Crystal & Case & Functional & Vertical position of As above the clean surface's outermost atoms [Å] & Deviation of the arsenic atom from the regular lattice position [Å] & Nearest As–Sc separation [Å] & Nearest As–Si separation [Å] & Bader charge on As [e] & Maximal displacement magnitude among host atoms [Å] \\
\hline
substitutional As at the Si site 0.4 Å below the Sc-terminated ScSi(010) surface & axes c < a < b & rev-vdW-DF2 & 0.16 & 0.56 & 2.70 & 2.95 & -1.35 & 0.07 \\